DFT results

* SnInAu8Pd2 (P-1): BEEF-vdW formation energy -0.14 eV/atom
* YLiSe2 (P-3m1): PET-OMAD-S+D3(BJ) (machine-learned potential) formation energy -1.72 eV/atom
* CaGe2Ir2 (I4/mmm): DFT-r2SCAN formation energy -0.52 eV/atom
* ZnLa2O4 (I4/mmm): r2SCAN+rVV10 formation energy -3.08 eV/atom
* Cd3Hg3Se2S4 (Cm): MS1 (remark: doubtful: it includes the strain energy of another functional's geometry) formation energy -0.37 eV/atom
* AgYTe2 (P-421m): PET-MAD-S 1.6 (machine-learned potential) formation energy -1.12 eV/atom
* YSc2InN4 (P-42m): DFT-r2SCAN formation energy -1.35 eV/atom
* Ge2BiSbS5 (Cm): PET-MAD-S 1.6 (machine-learned potential) formation energy -0.26 eV/atom